Computed values

Ir(cod) adsorbed on Ir(211) (cod: 1,5-cyclooctadiene) was studied in rev-vdW-DF2 (remark: this method missed its lab check), where its ΔEf (vs. Ir(s), CH4(g), H2(g)) equals 5.30 eV.
the cleavage of the Ge–Si bond by aqueous F⁻ in the GeH(OH)2-SiH3 cluster model of SiGe (3 extra explicit H2O, [etchant] = 1 M, associative pathway) was studied in ωB97M-V/C-PCM//B3LYP-D4 (remark: this method missed its lab check; ωB97M-V's barriers for Ge and SiGe are far above those from measured etch rates), where its Gibbs free energy of activation ΔG‡ at 25 °C for the greatest climb from the reactants or any previously reached minimum equals 121.0 kJ mol⁻¹ and its log10 k (Eyring, per bond, k in s⁻¹, 25 °C, 1 M etchant) equals -8.4.